| Compound | Symmetry | Method | Result |
|---|---|---|---|
| Y2Si2O7 | Pnma | r2SCAN | electrons per atom (filled shells, Y 4d) 1.1; band centre from the valence band top (filled shells, Y 4d) -2.72 eV; electrons per atom (filled shells, Si 3p) 0.9; band centre from the valence band top (filled shells, Si 3p) -3.83 eV; electrons per atom (filled shells, O 2p) 5.1; band centre from the valence band top (filled shells, O 2p) -2.27 eV |
| tetragonal Au4Er | No. 87 | r2SCAN | electrons per atom (filled shells, Er 5d) 2.4; band centre from the Fermi level (filled shells, Er 5d) -3.39 eV; electrons per atom (filled shells, Au 5d) 9.7; band centre from the Fermi level (filled shells, Au 5d) -4.67 eV |